In5P2As3 (space group I-4m2), (100) surface plane, 4.2 Å film
functional: GGA-PBEsol
E_surf: 0.50 J/m²

Al5InPAs5 (space group R3)
functional: GFN1-xTB (tight binding)
volume: 22.2 Å³/atom

MgZnVO4 (space group Imma)
functional: GGA-PBEsol
magnetic moment per atom: 0.14 μB per atom

NiCu2Sn4 (space group C2/m)
functional: PET-OMat-S (machine-learned potential)
volume: 19.4 Å³/atom

InGeTe3 (space group P-31m), sheet, 2 layers
functional: HSE06+D3(BJ)
calculated energy gap: 1.37 eV

TaNbW2Co12 (space group Pmm2), neutral Co vacancy defect (Vac_Co) (site 2 of 8), 32-atom cell, from the pure elements
functional: r²SCAN
formation energy E_f: 1.88 eV

MgAg2GeS4 (space group Pmn21), Sb substituting for Ge, 1 in 4
functional: r2SCAN+D3(BJ)
calculated maximum bandgap in the neighbourhood of the Fermi energy: 0.684 eV
calculated gap between the highest occupied and lowest unoccupied levels: 0.270 eV

LaYCu2O2Te2 (space group P4mm), neutral O vacancy defect (Vac_O), 32-atom cell
functional: GW (G0W0 from HSE06)
calculated maximum bandgap in the neighbourhood of the Fermi energy: 1.412 eV
calculated gap between the highest occupied and lowest unoccupied levels: 1.412 eV